[RPBE ΔSCF on r2SCAN+rVV10 geometries] pristine iridium (111) substrate, I atom (bonded to Hf, and to Ir of the surface; one of 3 alike) of intact adsorbed HfI4, coverage = 0.98/nm2 (remark: not checked against measurements; partly dissociated, with a bond stretched by over 18%; at best metastable, as a reacted form is lower): ΔBE(I 3d5/2) vs. I bonded to Hf in HfI4(g) (adsorbate-free surface work function Φ added) = -1.25 eV